Calculations on zinc germanium nitride (ZnGeN2) (space group Ima2, no. 46) with LDA (remark: doubtful) yield an average DOS within approximately ±0.2 eV of the Fermi level of 0.038 states/eV per atom.

With PBEsol, we obtain for VW3 (space group Cmmm, no. 65) an average DOS within approximately ±0.2 eV of the Fermi level of 0.480 states/eV per atom, a mean magnitude of the group velocity on the Fermi surface of 6.226 10⁵ m/s, a G_Hill of 127.8 GPa, a Hill Young's modulus EH of 334.4 GPa, an isotropic Poisson ratio (VRH) of 0.308 and an isotropic aggregate VP of 5.263 km/s.

Calculations on WVAs2Cl2 (space group P-6m2, no. 187) (at 6 GPa) with PBE yield an average DOS within approximately ±0.2 eV of the Fermi level of 0.581 states/eV per atom.

Calculations on HfMoN2 (space group P-3m1, no. 164) (-3% biaxial strain in the (10-10) plane) with revTPSS yield an average DOS within approximately ±0.2 eV of the Fermi level of 0.306 states/eV per atom.

With optB88-vdW, we obtain for MgCu2-type ZrZn2 (-1% uniaxial strain along [001]) an average DOS within approximately ±0.2 eV of the Fermi level of 1.238 states/eV per atom, an elastic strain energy of 0.876 meV per atom and a stress along the uniaxial loading direction (positive for tension) of -1.861 GPa.

With PW91, we obtain for a sheet of TiSnS4 an average DOS within approximately ±0.2 eV of the Fermi level of 0.129 states/eV per atom.

With r²SCAN, we obtain for fluorite-type cobalt disilicide (space group Fm-3m, no. 225) an average DOS within approximately ±0.2 eV of the Fermi level of 0.321 states/eV per atom and a mean magnitude of the group velocity on the Fermi surface of 7.910 10⁵ m/s.

Calculations on TlGaBi2 (space group P4/mmm, no. 123) (-1% biaxial strain in the (001) plane) with optB86b-vdW (remark: doubtful) yield an average DOS within approximately ±0.2 eV of the Fermi level of 0.450 states/eV per atom and a mean magnitude of the group velocity on the Fermi surface of 6.300 10⁵ m/s.

With PBEsol, we obtain for RuNbN2 (space group I41/amd, no. 141) an average DOS within approximately ±0.2 eV of the Fermi level of 0.630 states/eV per atom.

Calculations on Mg2CuZnO4 (space group P4mm, no. 99) (on the lattice of Mg2CdZnO4) with PBE yield an average DOS within approximately ±0.2 eV of the Fermi level of 0.237 states/eV per atom, a spin polarisation of the electronic states near the Fermi level of -51.93 % and a highest spin moment of any atom of 0.466 μ_B.

With r²SCAN, we obtain for MoW2N3 (space group I4/mmm, no. 139) (at 4 GPa) an average DOS within approximately ±0.2 eV of the Fermi level of 0.288 states/eV per atom.

Calculations on VMnAs (space group P4/nmm, no. 129) (+2.25% biaxial strain in the (100) plane) with PBEsol (remark: doubtful: the cells may differ in a second way, such as a distortion that only some of them made, so their differences needn't come from the stated change) yield an average DOS within approximately ±0.2 eV of the Fermi level of 1.099 states/eV per atom, a spin polarisation of the electronic states near the Fermi level of 2.42 %, a highest spin moment of any atom of 2.330 μ_B, an elastic strain energy of 2.502 meV per atom and an average in-plane stress (tensile positive) of 1.824 GPa.

Calculations on Mn2Fe2Co (space group Cm) with PBEsol yield an average DOS within approximately ±0.2 eV of the Fermi level of 1.477 states/eV per atom, a spin polarisation of the electronic states near the Fermi level of -10.79 % and a highest spin moment of any atom of 1.033 μ_B.

Calculations on copper dialuminide (CuAl2) (space group I4/mmm, no. 139) (on the lattice of RuAl2) with r2SCAN+rVV10 yield an average DOS within approximately ±0.2 eV of the Fermi level of 0.393 states/eV per atom and a mean magnitude of the group velocity on the Fermi surface of 10.29 10⁵ m/s.

With revPBE, we obtain for CaMn2As2 (space group P-3m1, no. 164) (remark: doubtful) an average DOS within approximately ±0.2 eV of the Fermi level of 0.225 states/eV per atom.

With PBEsol, we obtain for Hf2TiVN4 (space group Cmmm, no. 65) (+1% biaxial strain in the (001) plane) an average DOS within approximately ±0.2 eV of the Fermi level of 0.421 states/eV per atom, a spin polarisation of the electronic states near the Fermi level of -9.64 %, a highest spin moment of any atom of 1.128 μ_B, an elastic strain energy of 3.463 meV per atom and an average in-plane stress (tensile positive) of 5.563 GPa.